First-principles data

We ran HSE06 on a fluorine dopant on an oxygen site adjacent to a lanthanum dopant on an aluminum site in alpha-Al₂O₃ in R3̄c (in its lowest form at each charge) (remark: not checked against measurements) and found that its lowest principal value of the elastic dipole (positive if it expands the crystal) (charge +1, Fermi level at the valence band top) is 25.3 eV, its middle principal value of the elastic dipole (positive if it expands the crystal) (charge +1, Fermi level at the valence band top) is 33.0 eV and its highest principal value of the elastic dipole (positive if it expands the crystal) (charge +1, Fermi level at the valence band top) is 34.9 eV.
We ran PBEsol on Re on Ta's site next to a vacancy of Ta in Ta in Im-3m (in the lowest form on its migration path) (remark: this method missed its lab check) and found that its lowest principal value of the elastic dipole (positive if it expands the crystal) is -15.4 eV, its middle principal value of the elastic dipole (positive if it expands the crystal) is -14.8 eV and its highest principal value of the elastic dipole (positive if it expands the crystal) is -14.8 eV.
We ran HSE06 on a sulfur interstitial defect in wurtzite BeO in P6₃mc (in the lowest form on its migration path) (remark: a rival form or path lies close; not checked against measurements) and found that its lowest principal value of the elastic dipole (positive if it expands the crystal) (charge +2, Fermi level at the valence band top) is 22.5 eV, its middle principal value of the elastic dipole (positive if it expands the crystal) (charge +2, Fermi level at the valence band top) is 25.2 eV and its highest principal value of the elastic dipole (positive if it expands the crystal) (charge +2, Fermi level at the valence band top) is 39.2 eV.
We ran r²SCAN on a magnesium dopant on an aluminum site adjacent to a nitrogen dopant on an oxygen site in rhombohedral perovskite LaAlO₃ (in its lowest form at each charge) (remark: rough, as the host's stress is far from linear; the supercell may bias an open shell's anisotropy; not checked against measurements) and found that its lowest principal value of the elastic dipole (positive if it expands the crystal) (charge +3, Fermi level at the valence band top) is 8.3 eV, its middle principal value of the elastic dipole (positive if it expands the crystal) (charge +3, Fermi level at the valence band top) is 22.8 eV and its highest principal value of the elastic dipole (positive if it expands the crystal) (charge +3, Fermi level at the valence band top) is 37.7 eV.
We ran HSE06 on Tc on Ge's site in rutile GeO2 in P42/mnm (in its lowest form at each charge) (remark: the supercell may bias an open shell's anisotropy; not checked against measurements) and found that its lowest principal value of the elastic dipole (positive if it expands the crystal) (charge 0) is 6.4 eV, its middle principal value of the elastic dipole (positive if it expands the crystal) (charge 0) is 9.0 eV and its highest principal value of the elastic dipole (positive if it expands the crystal) (charge 0) is 13.5 eV.
We ran r²SCAN on Si on Ga's site next to a vacancy of Ga in zinc-blende GaAs in F-43m (in its lowest form at each charge) and found that its lowest principal value of the elastic dipole (positive if it expands the crystal) (charge -2, Fermi level at the valence band top) is -8.9 eV, its middle principal value of the elastic dipole (positive if it expands the crystal) (charge -2, Fermi level at the valence band top) is -8.5 eV and its highest principal value of the elastic dipole (positive if it expands the crystal) (charge -2, Fermi level at the valence band top) is -7.3 eV.
We ran r²SCAN on a cadmium dopant on an indium site adjacent to a silicon dopant on an indium site in zincblende InP in F4̄3m (in its lowest form at each charge) and found that its lowest principal value of the elastic dipole (positive if it expands the crystal) (charge 0) is -7.9 eV, its middle principal value of the elastic dipole (positive if it expands the crystal) (charge 0) is -7.6 eV and its highest principal value of the elastic dipole (positive if it expands the crystal) (charge 0) is -7.2 eV.
When a carbon dopant on a silicon site adjacent to a magnesium dopant on a silicon site in β-Si₃N₄ (in its lowest form at each charge) is calculated with DD-r²SCAN (remark: not checked against measurements), the lowest principal value of the elastic dipole (positive if it expands the crystal) (charge 0) is -11.5 eV, the middle principal value of the elastic dipole (positive if it expands the crystal) (charge 0) is -1.6 eV and the highest principal value of the elastic dipole (positive if it expands the crystal) (charge 0) is 21.3 eV.
We ran r²SCAN on Ga on Si's site next to Sc on Si's site in 4H-SiC in P63mc (in its lowest form at each charge) (remark: not checked against measurements) and found that its lowest principal value of the elastic dipole (positive if it expands the crystal) (charge -1, Fermi level at the valence band top) is 15.3 eV, its middle principal value of the elastic dipole (positive if it expands the crystal) (charge -1, Fermi level at the valence band top) is 20.3 eV and its highest principal value of the elastic dipole (positive if it expands the crystal) (charge -1, Fermi level at the valence band top) is 21.1 eV.
When a substitutional carbon impurity adjacent to a monovacancy in Ge-I (in its lowest form at each charge) is calculated with HSE06, the lowest principal value of the elastic dipole (positive if it expands the crystal) (charge -2, Fermi level at the valence band top) is -22.5 eV, the middle principal value of the elastic dipole (positive if it expands the crystal) (charge -2, Fermi level at the valence band top) is -14.0 eV and the highest principal value of the elastic dipole (positive if it expands the crystal) (charge -2, Fermi level at the valence band top) is -6.8 eV.
When a vanadium dopant on a hafnium site in hafnon (HfSiO₄) (in its lowest form at each charge) is calculated with r²SCAN (remark: the supercell may bias an open shell's anisotropy; not checked against measurements), the lowest principal value of the elastic dipole (positive if it expands the crystal) (charge -1, Fermi level at the valence band top) is -5.8 eV, the middle principal value of the elastic dipole (positive if it expands the crystal) (charge -1, Fermi level at the valence band top) is -3.3 eV and the highest principal value of the elastic dipole (positive if it expands the crystal) (charge -1, Fermi level at the valence band top) is 1.6 eV.
When a cobalt dopant on a tin site in rutile SnO₂ in P4₂/mnm (in its lowest form at each charge) is calculated with DD-r²SCAN (remark: the spin is unsure; the supercell may bias an open shell's anisotropy; not checked against measurements), the lowest principal value of the elastic dipole (positive if it expands the crystal) (charge +1, Fermi level at the valence band top) is -16.4 eV, the middle principal value of the elastic dipole (positive if it expands the crystal) (charge +1, Fermi level at the valence band top) is -15.4 eV and the highest principal value of the elastic dipole (positive if it expands the crystal) (charge +1, Fermi level at the valence band top) is -11.2 eV.
When a tantalum dopant on a gallium site in CuAu-I ordered InGaAs₂ in P4̄m2 (an ordered alloy, in its lowest form at each charge) is calculated with HSE06 (remark: not checked against measurements), the lowest principal value of the elastic dipole (positive if it expands the crystal) (charge +2, Fermi level at the valence band top) is 0.6 eV, the middle principal value of the elastic dipole (positive if it expands the crystal) (charge +2, Fermi level at the valence band top) is 6.6 eV and the highest principal value of the elastic dipole (positive if it expands the crystal) (charge +2, Fermi level at the valence band top) is 6.6 eV.
When a scandium dopant on a zirconium site adjacent to a hydrogen interstitial defect in monoclinic ZrO₂ in P2₁/c (in its lowest form at each charge) is calculated with HSE06 (remark: not checked against measurements), the lowest principal value of the elastic dipole (positive if it expands the crystal) (charge 0) is -2.8 eV, the middle principal value of the elastic dipole (positive if it expands the crystal) (charge 0) is -0.8 eV and the highest principal value of the elastic dipole (positive if it expands the crystal) (charge 0) is 2.7 eV.
When a missing antimony atom adjacent to a hydrogen interstitial defect in zincblende GaSb (in its lowest form at each charge) is calculated with r²SCAN (remark: not checked against measurements), the lowest principal value of the elastic dipole (positive if it expands the crystal) (charge 0) is -14.4 eV, the middle principal value of the elastic dipole (positive if it expands the crystal) (charge 0) is -3.7 eV and the highest principal value of the elastic dipole (positive if it expands the crystal) (charge 0) is 1.0 eV.
When F on N's site next to a vacancy of N in BN in F-43m (in the lowest form on its migration path) is calculated with PBEsol (remark: the pair may not be bound; a rival form or path lies close; not checked against measurements), the lowest principal value of the elastic dipole (positive if it expands the crystal) (charge +3, Fermi level at the valence band top) is 8.7 eV, the middle principal value of the elastic dipole (positive if it expands the crystal) (charge +3, Fermi level at the valence band top) is 9.4 eV and the highest principal value of the elastic dipole (positive if it expands the crystal) (charge +3, Fermi level at the valence band top) is 10.3 eV.
When a scandium dopant on a hafnium site adjacent to a tantalum dopant on a hafnium site in ferroelectric orthorhombic HfO₂ (in its lowest form at each charge) is calculated with DD-r²SCAN (remark: the supercell may bias an open shell's anisotropy; not checked against measurements), the lowest principal value of the elastic dipole (positive if it expands the crystal) (charge -1, Fermi level at the valence band top) is -3.4 eV, the middle principal value of the elastic dipole (positive if it expands the crystal) (charge -1, Fermi level at the valence band top) is 0.8 eV and the highest principal value of the elastic dipole (positive if it expands the crystal) (charge -1, Fermi level at the valence band top) is 2.6 eV.
We ran r²SCAN on a carbon dopant on an oxygen site adjacent to a germanium dopant on a silicon site in alpha-quartz SiO₂ (in its lowest form at each charge) (remark: the supercell may bias an open shell's anisotropy; not checked against measurements) and found that its lowest principal value of the elastic dipole (positive if it expands the crystal) (charge 0) is -0.2 eV, its middle principal value of the elastic dipole (positive if it expands the crystal) (charge 0) is 1.6 eV and its highest principal value of the elastic dipole (positive if it expands the crystal) (charge 0) is 8.4 eV.
We ran HSE06 on interstitial selenium in zincblende ZnSe in F4̄3m (in its lowest form at each charge) (remark: not checked against measurements) and found that its lowest principal value of the elastic dipole (positive if it expands the crystal) (charge +1, Fermi level at the valence band top) is 9.8 eV, its middle principal value of the elastic dipole (positive if it expands the crystal) (charge +1, Fermi level at the valence band top) is 13.6 eV and its highest principal value of the elastic dipole (positive if it expands the crystal) (charge +1, Fermi level at the valence band top) is 14.8 eV.
When Be on C's site next to Sn on C's site in C in Fd-3m (in its lowest form at each charge) is calculated with r²SCAN, the lowest principal value of the elastic dipole (positive if it expands the crystal) (charge 0) is 23.1 eV, the middle principal value of the elastic dipole (positive if it expands the crystal) (charge 0) is 56.7 eV and the highest principal value of the elastic dipole (positive if it expands the crystal) (charge 0) is 56.7 eV.
We ran HSE06 on Cd on Ga's site next to Zn on Ga's site in wurtzite GaN in P63mc (in its lowest form at each charge) (remark: the pair may not be bound; not checked against measurements) and found that its lowest principal value of the elastic dipole (positive if it expands the crystal) (charge -2, Fermi level at the valence band top) is 12.5 eV, its middle principal value of the elastic dipole (positive if it expands the crystal) (charge -2, Fermi level at the valence band top) is 12.7 eV and its highest principal value of the elastic dipole (positive if it expands the crystal) (charge -2, Fermi level at the valence band top) is 16.4 eV.
When a lithium dopant on a gallium site adjacent to a titanium dopant on a gallium site in beta-Ga₂O₃ in C2/m (in its lowest form at each charge) is calculated with DD-r²SCAN (remark: not checked against measurements), the lowest principal value of the elastic dipole (positive if it expands the crystal) (charge -1, Fermi level at the valence band top) is 4.1 eV, the middle principal value of the elastic dipole (positive if it expands the crystal) (charge -1, Fermi level at the valence band top) is 4.6 eV and the highest principal value of the elastic dipole (positive if it expands the crystal) (charge -1, Fermi level at the valence band top) is 5.2 eV.
When a nitrogen dopant on an oxygen site adjacent to a hydrogen interstitial defect in cubic Sc₂O₃ (in its lowest form at each charge) is calculated with HSE06 (remark: the pair may not be bound; not checked against measurements), the lowest principal value of the elastic dipole (positive if it expands the crystal) (charge -2, Fermi level at the valence band top) is 6.3 eV, the middle principal value of the elastic dipole (positive if it expands the crystal) (charge -2, Fermi level at the valence band top) is 9.1 eV and the highest principal value of the elastic dipole (positive if it expands the crystal) (charge -2, Fermi level at the valence band top) is 10.5 eV.
We ran DD-r²SCAN on a fluorine dopant on an oxygen site adjacent to a scandium dopant on a magnesium site in magnesium oxide (MgO) in Fm3̄m (in its lowest form at each charge) (remark: the pair may not be bound; not checked against measurements) and found that its lowest principal value of the elastic dipole (positive if it expands the crystal) (charge +2, Fermi level at the valence band top) is 9.1 eV, its middle principal value of the elastic dipole (positive if it expands the crystal) (charge +2, Fermi level at the valence band top) is 9.3 eV and its highest principal value of the elastic dipole (positive if it expands the crystal) (charge +2, Fermi level at the valence band top) is 9.3 eV.
We ran r²SCAN on a gallium dopant on an indium site in cubic In₂O₃ (in its lowest form at each charge) (remark: not checked against measurements) and found that its lowest principal value of the elastic dipole (positive if it expands the crystal) (charge 0) is -9.6 eV, its middle principal value of the elastic dipole (positive if it expands the crystal) (charge 0) is -9.6 eV and its highest principal value of the elastic dipole (positive if it expands the crystal) (charge 0) is -7.8 eV.
We ran r²SCAN on a lithium dopant on an aluminum site adjacent to a zinc dopant on an aluminum site in wurtzite AlN (in its lowest form at each charge) (remark: not checked against measurements) and found that its lowest principal value of the elastic dipole (positive if it expands the crystal) (charge -1, Fermi level at the valence band top) is 1.1 eV, its middle principal value of the elastic dipole (positive if it expands the crystal) (charge -1, Fermi level at the valence band top) is 13.0 eV and its highest principal value of the elastic dipole (positive if it expands the crystal) (charge -1, Fermi level at the valence band top) is 16.3 eV.
When Si on Al's site next to Si on Al's site in zinc-blende AlAs in F-43m (in its lowest form at each charge) is calculated with DD-r²SCAN (remark: the pair may not be bound; not checked against measurements), the lowest principal value of the elastic dipole (positive if it expands the crystal) (charge +2, Fermi level at the valence band top) is -3.9 eV, the middle principal value of the elastic dipole (positive if it expands the crystal) (charge +2, Fermi level at the valence band top) is -3.7 eV and the highest principal value of the elastic dipole (positive if it expands the crystal) (charge +2, Fermi level at the valence band top) is -3.5 eV.
When a substitutional selenium impurity adjacent to a substitutional selenium impurity in diamond cubic Si in Fd3̄m (in its lowest form at each charge) is calculated with r²SCAN, the lowest principal value of the elastic dipole (positive if it expands the crystal) (charge +1, Fermi level at the valence band top) is 3.1 eV, the middle principal value of the elastic dipole (positive if it expands the crystal) (charge +1, Fermi level at the valence band top) is 3.1 eV and the highest principal value of the elastic dipole (positive if it expands the crystal) (charge +1, Fermi level at the valence band top) is 13.3 eV.
When an indium interstitial defect in zincblende GaP in F4̄3m (in the lowest form on its migration path) is calculated with r²SCAN (remark: a rival form or path lies close; not checked against measurements), the lowest principal value of the elastic dipole (positive if it expands the crystal) (charge +1, Fermi level at the valence band top) is 16.5 eV, the middle principal value of the elastic dipole (positive if it expands the crystal) (charge +1, Fermi level at the valence band top) is 17.3 eV and the highest principal value of the elastic dipole (positive if it expands the crystal) (charge +1, Fermi level at the valence band top) is 17.3 eV.
When a boron dopant on a carbon site adjacent to a missing carbon atom in rocksalt TaC (in the lowest form on its migration path) is calculated with r²SCAN (remark: a rival form or path lies close; not checked against measurements), the lowest principal value of the elastic dipole (positive if it expands the crystal) is 0.4 eV, the middle principal value of the elastic dipole (positive if it expands the crystal) is 0.5 eV and the highest principal value of the elastic dipole (positive if it expands the crystal) is 0.5 eV.
We ran HSE06 on Al on Si's site next to F on O's site in Si2N2O in Cmc21 (in its lowest form at each charge) (remark: not checked against measurements) and found that its lowest principal value of the elastic dipole (positive if it expands the crystal) (charge 0) is 3.2 eV, its middle principal value of the elastic dipole (positive if it expands the crystal) (charge 0) is 6.5 eV and its highest principal value of the elastic dipole (positive if it expands the crystal) (charge 0) is 7.4 eV.
We ran r²SCAN on a titanium dopant on a calcium site adjacent to a missing calcium atom in calcium fluoride (CaF₂) in Fm3̄m (in the lowest form on its migration path) (remark: a rival form or path lies close; not checked against measurements) and found that its lowest principal value of the elastic dipole (positive if it expands the crystal) (charge 0) is 0.8 eV, its middle principal value of the elastic dipole (positive if it expands the crystal) (charge 0) is 2.8 eV and its highest principal value of the elastic dipole (positive if it expands the crystal) (charge 0) is 6.6 eV.